First-principles data

With GGA-PBE, we obtain for Ti2Ni2GeSi3 in Pm a DOS within ~0.2 eV of E<sub>F</sub> of 0.626 states/eV per atom.